When MgLa₂Cu₃Al₄ in P4̄m2 (-3.6% biaxial strain parallel to (100)) is calculated with HSE06 hybrid DFT, the volume is 19.3 Å³ per atom.

We ran MACE-MPA-0 (machine-learned potential) on Sr₂GeO₂Se₂ in C2/m and found that its formation energy is -1.86 eV per atom.